Computed values

Calculations on the (11-20) surface of TiMo3Ga2C2 (space group P3m1) (7.6 Å film) with LDA yield a work function of 4.2 eV.
With vdW-DF-C09, we obtain for the (010) surface of MoInO4 (space group Cmmm) (6.8 Å film) (remark: doubtful) a work function of 4.8 eV.
Calculations on the (1 0 0) face of NiAg2Zn5 (space group I4/mmm, tetragonal) (film 6.0 angstroms in thickness) with PBEsol yield a work function of 4.6 eV.
With r²SCAN+D3(BJ), we obtain for the (1 0 0) face of Pd4Au3Sn (space group I4/mmm, tetragonal) (film 4.2 angstroms in thickness) a work function of 4.9 eV.
Calculations on the (0001) surface of Au2Sn3 (space group P63/mmc) (13.1 Å film) with SG4 yield a work function of 4.0 eV.
With PBEsol, we obtain for the (0 0 1) face of Rh4Co (space group C2/m, monoclinic) (film 11.2 angstroms in thickness) a work function of 5.1 eV.
Calculations on a (100) slab of TiSiSb (~9 Å thick, indexed on the ordered crystal's axes) with r²SCAN yield a work function of 4.3 eV.
With r²SCAN, we obtain for the (1 1 0) face of VSnS4 (space group Imma, orthorhombic) (film 4.9 angstroms in thickness) a work function of 5.5 eV.
With PBEsol, we obtain for the (001) surface of Sr2Ag (space group C2/m) (15.0 Å film) a work function of 2.5 eV.
With WC, we obtain for a (0001) film of Zr2CuZn6 (about 11 Å thick (on the ordered crystal's own axes), with Hg for the outermost Zn) a work function of 3.1 eV.
Calculations on the (1 0 0) face of Nb8Ir (space group I4/mmm, tetragonal) (film 19.4 angstroms in thickness) with MS1 yield a work function of 3.6 eV.
Calculations on the (11-20) face of AlTiSiN (space group P63mc, hexagonal) (film 7.1 angstroms in thickness) with HSE06 (remark: doubtful: a label or description may not fit the structure that was computed) yield a work function of 3.5 eV.